Simulation summary

Within PBE0@PBE, a sheet of Bi2Sb2STe5 (Cm) (2 layers) is found to have an ionisation energy of 5.42 eV.